Relaxed structures from a DFT study of these cases:
- W on Zn's site with added H near the interface of amorphous HfO2 on amorphous InGaZn4O7
- W on Zn's site near the interface of amorphous HfO2 on amorphous InGaZn4O7

They can include metastable forms and reference structures, such as a clean host or a free molecule. Learned potentials proposed many of the starting structures, and made any amorphous part.

A periodic cell (Ga11Hf40In11O157WZn43, charge +3, net moment 1 μB), relaxed in HSE06:
263
Lattice="11 0 0 0 11 0 0 0 26.5684" pbc="T T T"
O 4.396 8.484 0.165
O 10.951 7.052 0.542
O 2.961 6.366 0.63
O 9.733 9.443 0.849
In 1.468 2.467 0.862
O 6.732 8.912 1.013
Zn 7.346 7.067 1.136
Zn 0.177 10.732 1.081
O 6.182 5.507 1.307
O 1.89 9.898 1.423
Zn 5.903 1.737 1.489
O 1.259 4.421 1.466
Zn 2.874 8.284 1.472
O 5.15 10.927 1.539
In 7.993 10.437 1.588
O 10.868 1.527 2.007
Zn 4.441 5.978 2.005
Zn 3.304 0.007 2.197
O 7.846 1.388 2.202
Zn 10.181 7.858 2.201
O 2.627 1.818 2.469
O 5.405 3.195 2.61
Zn 5.519 9.106 2.629
Ga 9.302 2.328 2.748
O 8.888 4.088 2.699
Zn 6.916 4.34 2.719
O 8.435 7.212 2.795
O 4.207 7.751 2.916
Zn 1.484 5.146 3.202
O 3.463 5.368 3.612
O 7.038 9.953 3.619
Zn 0.978 1.812 3.725
In 3.731 3.172 3.743
O 0.118 6.483 3.668
O 10.253 9.145 3.918
O 3.976 10.536 4.045
In 9.033 5.679 4.141
O 1.717 3.492 4.412
Zn 5.757 0.177 4.493
O 9.947 1.859 4.484
Zn 8.213 8.665 4.458
O 7.078 4.877 4.634
O 2.177 8.347 4.621
Ga 3.575 6.988 4.664
Zn 10.13 10.926 4.699
Ga 0.397 7.932 4.787
O 1.255 0.282 5.117
O 5.011 2.043 5.063
Ga 2.724 10.015 5.219
Zn 6.357 3.352 5.492
O 8.265 7.187 5.697
O 5.019 7.387 5.768
Zn 1.018 4.654 5.862
O 10.019 4.954 5.885
Zn 9.543 3.042 6.088
Zn 6.505 6.147 6.089
O 8.863 10.429 6.078
O 2.361 6.061 6.153
O 5.966 10.82 6.499
O 0.076 7.949 6.601
Ga 1.154 1.329 6.666
O 7.743 2.42 6.733
Zn 4.635 1.347 6.811
Ga 7.669 0.518 6.944
O 0.438 2.98 6.905
O 5.344 4.505 6.885
Zn 5.287 8.937 6.91
O 3.251 9.5 6.954
In 9.432 6.557 7.349
Zn 10.118 9.585 7.319
O 2.818 1.127 7.42
Zn 3.679 5.311 7.408
Zn 1.928 7.705 7.522
O 0.109 0.264 7.763
O 7.585 5.606 8.06
In 6.537 3.721 8.435
Ga 2.635 10.518 8.529
O 5.168 2.075 8.558
Zn 0.615 3.952 8.664
O 3.373 6.872 8.663
O 6.136 8.346 8.71
O 9.308 8.443 8.717
O 7.748 0.272 8.751
O 10.689 5.66 8.779
O 2.576 4.163 8.927
O 1.501 9.109 8.961
Zn 3.288 2.389 9.298
Zn 5.777 0.519 9.487
Ga 0.248 0.976 9.465
Zn 4.309 8.345 9.548
O 10.666 2.654 9.742
O 4.176 10.31 9.687
In 6.791 6.468 9.781
O 2.045 0.838 9.875
In 7.684 9.378 9.884
O 5.29 5.025 10.125
In 10.835 8.964 10.191
Zn 8.239 1.455 10.424
O 7.268 3.2 10.36
In 3.251 5.629 10.351
Ga 10.319 5.965 10.536
O 10.198 10.981 10.545
O 6.881 0.06 11.031
O 8.506 6.055 11.031
O 0.523 7.241 11.119
O 3.984 2.172 11.222
O 6.621 7.876 11.333
Zn 5.552 3.415 11.385
O 3.717 7.585 11.362
O 9.073 8.914 11.449
In 3.418 0.098 11.597
Zn 10.834 2.708 11.67
Zn 8.526 4.165 11.727
O 10.604 4.639 11.765
O 9.013 2.159 12.154
O 2.507 4.96 12.183
Zn 1.996 8.101 12.152
O 1.775 9.994 12.236
Zn 9.466 10.644 12.303
Ga 5.183 8.045 12.429
Zn 2.701 2.971 12.477
Zn 8.316 7.551 12.596
O 4.937 9.834 12.829
Zn 6.451 0.096 12.878
O 1.011 2.045 12.989
Zn 0.741 5.481 13.089
O 5.058 3.963 13.219
O 8.282 0.184 13.713
O 3.484 0.823 13.706
O 8.151 4.217 13.695
Zn 3.682 5.311 13.742
O 5.306 6.729 13.737
Zn 1.477 0.022 13.831
O 6.422 1.863 13.774
Ga 8.301 2.168 13.906
O 1.385 7.231 13.853
O 10.205 9.586 13.896
Zn 6.423 5.004 14.068
O 9.568 6.795 14.2
O 7.373 8.53 14.193
O 2.833 3.253 14.495
Hf 4.689 2.344 14.688
O 0.055 4.577 14.693
W 10.908 8.146 14.693
Zn 4.212 10.345 14.717
Hf 0.846 2.73 14.961
O 9.648 2.443 15.28
O 1.504 9.313 15.348
Hf 8.3 9.938 15.304
Hf 9.194 4.999 15.357
O 4.166 8.569 15.36
O 0.876 0.773 15.518
O 3.13 5.782 15.526
Hf 6.008 7.68 15.525
O 7.14 5.971 15.709
O 4.906 0.748 16.047
O 5.027 3.803 16.094
Hf 2.507 7.604 16.06
O 7.718 0.657 16.263
O 0.522 7.18 16.319
O 9.816 8.978 16.287
O 7.876 3.738 16.379
O 6.688 9.362 16.509
O 1.63 3.295 16.781
Hf 3.274 4.471 17.065
Hf 1.085 10.493 17.112
Hf 8.769 2.1 17.279
O 9.54 5.77 17.346
O 5.245 6.812 17.264
Hf 6.08 0.094 17.521
Hf 6.516 4.844 17.481
O 2.561 8.809 17.728
Hf 10.217 7.569 17.849
O 10.439 0.734 17.898
O 2.148 0.799 18.016
O 2.783 6.178 18.114
O 10.168 3.275 18.206
Hf 0.964 2.319 18.518
O 4.835 4.302 18.502
Hf 4.143 7.792 18.642
O 7.596 3.231 18.699
O 8.65 8.555 18.747
O 0.125 9.409 18.681
O 4.978 9.768 18.678
O 7.786 0.565 18.758
O 7.492 5.893 18.949
O 5.259 1.459 19.1
O 2.414 3.729 19.105
Hf 9.124 4.692 19.36
O 0.478 6.983 19.381
Hf 9.458 10.518 19.546
O 5.647 7.447 19.944
Hf 4.265 3.152 20.069
Hf 1.792 5.505 20.092
Hf 7.7 7.629 20.279
Hf 1.177 8.741 20.333
Hf 4.481 10.896 20.33
O 0.044 4.445 20.376
O 2.971 7.469 20.448
O 2.535 10.223 20.415
O 0.874 1.836 20.466
Hf 7.334 1.963 20.502
O 9.226 1.186 20.721
O 9.083 6.336 20.896
O 8.648 3.616 20.964
O 0.042 10.314 21.05
O 3.515 1.514 21.143
O 5.924 3.398 21.105
O 8.648 9.391 21.085
O 6.31 0.289 21.215
O 3.49 4.809 21.175
Hf 10.396 2.726 21.579
Hf 4.792 7.405 21.776
Hf 1.751 0.568 21.859
O 4.661 9.468 21.854
O 0.081 7.98 22.042
O 1.355 5.872 22.23
O 6.782 8.096 22.198
O 5.856 5.881 22.59
O 7.483 2.207 22.734
Hf 10.056 6.032 22.682
O 1.635 3.128 22.843
Hf 9.914 9.746 22.756
O 10.943 1.099 22.885
Hf 6.377 10.1 22.857
Hf 6.531 3.989 23.028
O 1.837 9.645 22.989
Hf 2.86 4.57 23.11
O 10.309 4.014 23.153
O 3.559 7.156 23.336
O 8.225 5.39 23.535
Hf 1.575 7.637 23.48
O 8.25 10.655 23.522
O 4.583 3.459 23.638
O 9.03 7.935 23.606
O 2.402 0.945 23.815
Hf 7.11 7.054 24.091
O 5.687 0.498 24.214
Hf 0.582 2.336 24.514
O 0.021 6.642 24.533
O 5.949 8.781 24.529
Hf 7.768 1.371 24.647
O 10.842 9.55 24.637
O 2.438 5.603 24.82
Hf 4.077 1.85 24.909
Zn 9.18 3.992 24.893
O 9.581 1.963 24.979
O 7.234 3.444 24.992
Hf 1.906 10.35 25.023
O 5.63 6.003 25.203
O 2.201 8.332 25.281
Hf 3.932 7.046 25.482
O 2.412 2.864 25.585
O 0.006 3.985 25.73
Hf 9.902 8.059 25.668
O 3.687 10.975 25.792
O 8.162 7.13 25.894
O 0.843 0.804 26.031
Hf 5.532 10.07 26.18
O 7.296 0.214 26.263
Zn 5.966 4.33 26.29
O 5.161 2.531 26.392
Hf 1.097 5.565 26.397

A periodic cell (Ga11Hf40In11O157WZn43, charge +1, net moment 1 μB), relaxed in HSE06:
263
Lattice="11 0 0 0 11 0 0 0 26.5684" pbc="T T T"
O 4.386 8.522 0.156
O 10.966 7.041 0.505
O 2.976 6.395 0.609
O 9.729 9.429 0.804
In 1.446 2.454 0.857
O 6.744 8.903 0.956
Zn 0.173 10.725 1.037
Zn 7.346 7.048 1.101
O 6.169 5.498 1.274
Zn 5.899 1.741 1.453
O 1.306 4.425 1.462
Zn 2.863 8.295 1.457
O 1.873 9.901 1.451
O 5.142 10.93 1.516
In 7.998 10.428 1.558
O 10.851 1.521 1.987
Zn 4.43 5.973 1.982
Zn 3.297 0.011 2.199
O 7.83 1.382 2.184
Zn 10.186 7.853 2.165
O 2.596 1.815 2.482
O 5.358 3.206 2.546
Zn 5.53 9.092 2.571
Ga 9.287 2.324 2.73
O 8.87 4.084 2.67
Zn 6.89 4.332 2.694
O 8.435 7.21 2.756
O 4.207 7.758 2.881
Zn 1.457 5.149 3.208
O 3.443 5.386 3.607
O 0.105 6.498 3.635
O 7.035 9.946 3.574
Zn 0.961 1.821 3.742
In 3.709 3.187 3.727
O 10.244 9.151 3.887
O 3.959 10.551 4.047
In 9.02 5.677 4.117
Zn 5.757 0.207 4.424
O 1.697 3.515 4.42
Zn 8.213 8.662 4.423
O 9.939 1.865 4.465
O 7.059 4.881 4.599
Ga 3.579 7.006 4.633
O 2.166 8.344 4.597
Zn 10.125 10.926 4.691
Ga 0.38 7.938 4.77
O 4.995 2.073 5.028
O 1.226 0.283 5.146
Ga 2.701 10.016 5.215
Zn 6.332 3.379 5.492
O 8.268 7.18 5.656
O 5.033 7.404 5.69
Zn 1.046 4.665 5.907
O 10.038 4.963 5.857
Zn 9.551 3.059 6.074
Zn 6.501 6.157 6.079
O 8.868 10.424 6.072
O 2.379 6.09 6.24
O 5.979 10.869 6.415
O 0.064 7.944 6.583
Ga 1.121 1.316 6.717
O 7.748 2.438 6.714
Zn 5.342 8.989 6.749
Zn 4.613 1.337 6.766
Ga 7.676 0.529 6.925
O 0.426 2.985 6.928
O 5.345 4.542 6.895
O 3.248 9.482 6.936
In 9.438 6.555 7.322
Zn 10.13 9.582 7.32
O 2.806 1.111 7.431
Zn 3.681 5.31 7.503
Zn 1.972 7.709 7.54
O 0.05 0.282 7.814
O 7.614 5.563 8.013
In 6.591 3.67 8.391
O 6.308 8.36 8.377
O 5.169 2.079 8.492
Ga 2.642 10.478 8.534
O 7.747 0.3 8.737
Zn 0.577 3.927 8.71
O 9.321 8.437 8.727
O 10.619 5.626 8.811
O 3.422 6.939 8.848
O 2.549 4.194 8.917
O 1.449 9.101 8.924
Zn 3.273 2.404 9.237
Zn 4.592 8.38 9.414
Zn 5.767 0.579 9.5
Ga 0.224 0.906 9.553
In 6.721 6.448 9.663
O 4.196 10.289 9.654
O 10.696 2.606 9.827
In 7.635 9.384 9.792
O 2.037 0.8 9.878
O 5.241 5.011 10.101
In 10.802 8.915 10.197
O 7.265 3.184 10.364
In 3.211 5.593 10.444
Zn 8.255 1.44 10.482
Ga 10.198 5.961 10.546
O 10.156 10.88 10.627
O 5.998 8.037 10.863
O 6.873 0.073 11.022
O 8.344 6.063 11.017
O 3.996 2.199 11.104
O 0.445 7.211 11.156
Zn 5.525 3.445 11.35
O 8.817 8.786 11.496
In 3.412 0.115 11.558
Zn 10.849 2.753 11.752
Zn 8.444 4.139 11.761
O 10.445 4.659 11.802
O 9.033 2.159 12.197
O 2.277 4.734 12.153
O 3.597 7.1 12.207
O 1.779 10.001 12.172
Zn 1.886 8.112 12.252
Zn 9.378 10.422 12.385
Zn 2.732 2.82 12.514
Ga 5.141 8.088 12.499
Zn 8.164 7.344 12.617
O 4.894 9.903 12.811
Zn 6.386 0.193 12.855
O 1.006 2.028 13.087
Zn 0.614 5.543 13.115
O 4.995 4.13 13.163
O 3.639 1.097 13.514
Zn 3.55 5.42 13.499
O 6.345 7.081 13.522
O 8.203 0.173 13.738
O 6.45 1.981 13.684
O 8.129 4.198 13.764
Zn 1.089 10.883 13.792
Ga 8.314 2.209 13.927
O 9.625 6.569 13.953
O 1.209 7.402 13.952
O 10.345 9.783 14.032
Zn 6.405 5.036 14.117
Hf 4.754 2.39 14.662
Zn 4.026 10.423 14.67
O 2.878 3.297 14.818
O 0.12 4.612 14.775
W 10.411 7.978 14.822
O 8.261 8.407 14.793
Hf 0.864 2.742 15.037
O 4.519 8.437 15.032
O 2.158 9.812 15.177
O 9.651 2.568 15.346
O 3.225 5.918 15.348
Hf 9.213 4.889 15.461
Hf 2.595 7.827 15.545
Hf 8.569 10.253 15.473
O 0.734 0.832 15.606
Hf 6.362 7.769 15.583
O 7.279 5.947 15.757
O 5.17 3.972 15.941
O 4.862 0.796 15.991
O 0.668 7.473 16.247
O 7.652 0.909 16.277
O 10.165 9.378 16.417
O 7.912 3.754 16.535
O 6.814 9.541 16.476
Hf 3.279 4.499 16.788
O 1.564 3.376 16.911
Hf 1.166 10.42 17.003
O 5.364 6.823 17.182
O 9.682 5.716 17.442
O 2.684 8.701 17.416
Hf 6.03 0.167 17.502
Hf 8.757 2.124 17.47
Hf 6.473 4.859 17.476
Hf 10.289 7.611 17.744
O 2.145 0.73 18.021
O 10.393 0.759 17.978
O 2.862 6.004 18.169
O 4.743 4.148 18.337
Hf 0.97 2.247 18.53
O 10.171 3.269 18.472
Hf 4.081 7.694 18.49
O 4.943 9.782 18.59
O 7.769 0.545 18.747
O 8.702 8.581 18.678
O 0.234 9.401 18.707
O 7.562 3.228 18.806
O 7.463 5.92 18.913
O 5.252 1.446 19.091
O 2.288 3.641 19.345
Hf 9.073 4.756 19.418
O 0.512 6.964 19.351
Hf 9.496 10.491 19.518
O 5.615 7.483 19.859
Hf 4.21 3.139 20.021
Hf 1.839 5.508 20.067
Hf 7.668 7.685 20.209
Hf 4.444 10.831 20.281
O 2.956 7.483 20.363
Hf 1.144 8.692 20.387
O 2.497 10.19 20.377
O 0.81 1.836 20.502
Hf 7.256 1.923 20.52
O 9.16 1.174 20.709
O 10.901 4.618 20.668
O 9.014 6.386 20.859
O 3.483 1.474 21.078
O 5.868 3.371 21.082
O 8.54 3.675 21.08
O 3.607 4.931 21.113
O 8.606 9.395 21.053
O 10.995 10.297 21.065
O 6.259 0.242 21.188
Hf 10.295 2.654 21.562
Hf 4.772 7.368 21.696
Hf 1.736 0.534 21.82
O 4.635 9.434 21.826
O 10.998 7.922 22.047
O 6.754 8.069 22.142
O 1.441 5.912 22.208
Hf 10.212 5.817 22.438
O 5.844 5.864 22.583
O 7.441 2.143 22.713
Hf 9.848 9.726 22.776
Hf 6.36 10.069 22.841
O 10.976 1.143 22.877
Hf 6.664 4.01 22.922
O 1.816 9.611 22.919
O 1.835 3.251 22.963
Hf 3.062 4.684 23.098
O 10.381 3.869 23.2
O 3.553 7.145 23.293
O 8.32 5.429 23.415
Hf 1.527 7.623 23.486
O 8.227 10.722 23.473
O 4.692 3.478 23.635
O 8.886 8.145 23.723
O 2.421 0.933 23.752
Hf 7.134 7.032 24.052
O 5.668 0.457 24.2
O 10.962 6.609 24.447
Hf 0.629 2.401 24.468
O 5.926 8.755 24.508
Hf 7.767 1.396 24.643
O 10.875 9.52 24.604
O 2.459 5.63 24.818
Hf 4.087 1.871 24.853
O 7.299 3.515 24.922
Zn 9.223 4.028 24.91
O 9.583 1.965 24.964
Hf 1.902 10.368 24.973
O 5.621 6.026 25.187
O 2.214 8.354 25.251
Hf 3.95 7.095 25.452
O 2.45 2.826 25.628
Hf 9.874 8.03 25.622
O 0.032 3.979 25.756
O 3.674 10.991 25.764
O 8.18 7.004 25.877
O 0.841 0.797 25.991
Hf 5.524 10.091 26.139
O 7.301 0.212 26.24
Zn 5.983 4.343 26.221
O 5.255 2.503 26.306
Hf 1.128 5.566 26.396

A periodic cell (Ga11Hf40In11O157WZn43, charge +2, net moment 2 μB), relaxed in HSE06:
263
Lattice="11 0 0 0 11 0 0 0 26.5684" pbc="T T T"
O 4.389 8.507 0.188
O 10.958 7.04 0.527
O 2.962 6.391 0.654
O 9.735 9.428 0.827
In 1.475 2.437 0.865
O 6.756 8.89 0.976
Zn 7.357 7.037 1.126
Zn 0.193 10.707 1.053
O 6.181 5.487 1.31
Zn 5.919 1.721 1.465
O 1.293 4.4 1.479
Zn 2.871 8.284 1.499
O 1.875 9.884 1.522
O 5.159 10.913 1.532
In 8.002 10.424 1.568
O 10.876 1.51 2.001
Zn 4.447 5.975 2.005
O 7.857 1.371 2.2
Zn 10.189 7.851 2.182
Zn 3.319 10.996 2.212
O 2.634 1.804 2.48
O 5.404 3.172 2.588
Zn 5.54 9.085 2.588
Ga 9.312 2.312 2.743
O 8.89 4.071 2.7
Zn 6.915 4.317 2.717
O 8.447 7.199 2.787
O 4.229 7.743 2.931
Zn 1.5 5.135 3.213
O 3.479 5.358 3.62
O 7.047 9.934 3.6
Zn 0.988 1.798 3.726
In 3.743 3.159 3.742
O 0.129 6.472 3.663
O 10.257 9.132 3.911
In 9.036 5.668 4.136
O 3.982 10.539 4.06
O 1.728 3.479 4.419
Zn 8.223 8.655 4.449
Zn 5.771 0.155 4.485
O 9.959 1.847 4.48
O 7.079 4.867 4.63
O 2.185 8.338 4.627
Ga 3.589 6.981 4.67
Zn 10.137 10.912 4.7
Ga 0.403 7.923 4.781
O 1.254 0.269 5.125
O 5.027 2.036 5.058
Ga 2.728 10.008 5.224
Zn 6.37 3.342 5.502
O 8.27 7.178 5.69
O 5.025 7.377 5.785
Zn 1.024 4.648 5.863
O 10.022 4.947 5.88
Zn 9.549 3.034 6.087
Zn 6.513 6.136 6.095
O 8.866 10.412 6.075
O 2.365 6.056 6.153
O 5.975 10.808 6.49
O 0.075 7.943 6.595
Ga 1.15 1.325 6.669
O 7.755 2.406 6.724
Zn 4.64 1.332 6.802
Ga 7.677 0.506 6.946
O 0.442 2.981 6.904
O 5.344 4.499 6.884
Zn 5.293 8.931 6.921
O 3.26 9.498 6.957
In 9.434 6.556 7.349
Zn 10.126 9.582 7.33
O 2.818 1.123 7.413
Zn 3.681 5.312 7.417
Zn 1.928 7.705 7.522
O 0.074 0.288 7.76
O 7.579 5.612 8.053
In 6.522 3.727 8.449
O 5.167 2.066 8.543
Ga 2.639 10.523 8.532
Zn 0.623 3.955 8.662
O 3.368 6.881 8.668
O 6.14 8.352 8.724
O 9.315 8.444 8.729
O 7.742 0.264 8.751
O 10.685 5.654 8.775
O 2.583 4.172 8.914
O 1.475 9.131 8.927
Zn 3.285 2.393 9.287
Zn 5.772 0.519 9.493
Ga 0.229 0.983 9.469
Zn 4.31 8.351 9.561
O 4.164 10.316 9.692
O 10.679 2.671 9.754
In 6.796 6.477 9.784
O 2.027 0.843 9.865
In 7.701 9.383 9.905
O 5.292 5.031 10.109
In 10.853 8.977 10.21
O 7.259 3.192 10.36
In 3.247 5.633 10.36
Zn 8.244 1.45 10.45
Ga 10.331 5.967 10.537
O 10.16 10.995 10.543
O 6.88 0.063 11.031
O 8.512 6.046 11.018
O 0.554 7.236 11.083
O 3.974 2.188 11.19
O 6.639 7.878 11.348
Zn 5.543 3.419 11.383
O 3.727 7.585 11.361
O 9.102 8.896 11.468
In 3.384 0.115 11.613
Zn 10.846 2.734 11.683
Zn 8.529 4.174 11.736
O 10.619 4.662 11.787
O 9.018 2.203 12.156
O 2.51 4.933 12.177
Zn 1.996 8.101 12.171
O 1.735 9.999 12.198
Zn 9.489 10.612 12.336
Ga 5.188 8.059 12.434
Zn 2.703 2.939 12.491
Zn 8.332 7.54 12.616
O 4.916 9.852 12.793
Zn 6.42 0.125 12.875
O 0.996 2.015 13
Zn 0.753 5.518 13.111
O 5.059 3.984 13.208
O 8.243 0.215 13.676
O 3.553 0.911 13.651
O 8.152 4.231 13.71
O 5.319 6.743 13.744
O 6.431 1.904 13.77
Zn 3.663 5.293 13.754
O 1.471 7.225 13.848
Zn 1.169 10.921 13.814
Ga 8.309 2.183 13.91
O 10.264 9.806 13.998
Zn 6.425 5.033 14.056
O 9.544 6.776 14.182
O 7.398 8.555 14.195
O 2.832 3.287 14.507
Hf 4.705 2.365 14.681
O 0.068 4.587 14.715
W 10.864 8.157 14.744
Zn 4.162 10.414 14.682
Hf 0.866 2.733 14.964
O 9.661 2.44 15.294
O 4.229 8.632 15.288
O 1.521 9.408 15.28
Hf 8.348 9.978 15.275
Hf 9.204 5.027 15.356
O 3.13 5.797 15.546
Hf 6.042 7.711 15.529
O 0.905 0.819 15.575
O 7.147 5.984 15.72
Hf 2.516 7.678 15.831
O 4.91 0.776 16.049
O 5.028 3.852 16.076
O 7.729 0.689 16.255
O 7.905 3.755 16.4
O 0.588 7.242 16.368
O 9.8 9.035 16.354
O 6.723 9.374 16.522
O 1.628 3.298 16.815
Hf 3.257 4.494 17.076
Hf 1.097 10.452 17.099
O 5.205 6.81 17.235
Hf 8.784 2.102 17.29
Hf 6.487 4.827 17.449
O 9.57 5.765 17.371
Hf 6.085 0.082 17.506
O 2.588 8.772 17.597
O 10.439 0.731 17.918
Hf 10.246 7.572 17.854
O 2.161 0.744 18.037
O 10.172 3.264 18.345
O 2.799 6.096 18.259
Hf 0.97 2.261 18.503
O 4.81 4.242 18.486
Hf 4.082 7.767 18.602
O 7.778 0.548 18.743
O 7.575 3.219 18.698
O 0.15 9.397 18.705
O 4.96 9.769 18.663
O 8.66 8.561 18.767
O 7.441 5.891 18.915
O 5.276 1.453 19.129
O 2.343 3.7 19.186
Hf 9.058 4.71 19.37
O 0.474 6.976 19.418
Hf 9.44 10.481 19.536
O 5.599 7.449 19.93
Hf 4.233 3.144 20.075
Hf 1.817 5.514 20.119
Hf 7.65 7.644 20.261
Hf 4.466 10.868 20.32
Hf 1.14 8.722 20.4
O 2.508 10.208 20.391
O 0.833 1.871 20.485
Hf 7.271 1.937 20.474
O 2.934 7.485 20.463
O 10.919 4.585 20.627
O 9.162 1.159 20.715
O 9.016 6.341 20.851
O 8.566 3.631 20.996
O 3.482 1.494 21.116
O 5.895 3.379 21.103
O 8.586 9.403 21.101
O 10.993 10.31 21.06
O 6.286 0.27 21.218
O 3.536 4.854 21.162
Hf 10.299 2.643 21.564
Hf 1.736 0.548 21.829
Hf 4.766 7.405 21.774
O 4.65 9.464 21.865
O 10.992 7.931 22.054
O 6.757 8.068 22.181
O 1.403 5.889 22.251
Hf 10.194 5.811 22.45
O 5.824 5.87 22.617
O 7.481 2.187 22.731
Hf 9.86 9.741 22.789
O 10.967 1.124 22.885
O 1.806 9.61 22.916
Hf 6.403 10.079 22.854
O 1.783 3.219 22.965
Hf 6.617 4.004 22.971
Hf 3.009 4.65 23.145
O 10.348 3.869 23.188
O 3.525 7.123 23.334
O 8.303 5.426 23.423
Hf 1.507 7.625 23.501
O 8.25 10.743 23.505
O 4.664 3.464 23.654
O 2.432 0.922 23.76
O 8.877 8.161 23.752
Hf 7.131 7.03 24.089
O 5.684 0.465 24.213
Hf 0.607 2.384 24.491
O 10.944 6.612 24.459
O 5.93 8.758 24.524
O 10.887 9.512 24.618
Hf 7.768 1.407 24.661
Hf 4.092 1.847 24.879
Zn 9.209 4.037 24.915
O 2.443 5.609 24.865
O 9.585 1.969 24.994
O 7.284 3.517 24.96
Hf 1.906 10.36 24.969
O 5.612 6.023 25.223
O 2.213 8.352 25.264
Hf 3.929 7.078 25.489
O 2.442 2.817 25.623
Hf 9.87 8.031 25.638
O 0.022 3.984 25.753
O 3.677 10.973 25.781
O 8.184 6.988 25.902
O 0.85 0.78 26.007
Hf 5.53 10.074 26.154
O 7.295 0.214 26.26
O 5.236 2.503 26.34
Zn 5.975 4.34 26.259
Hf 1.109 5.555 26.428
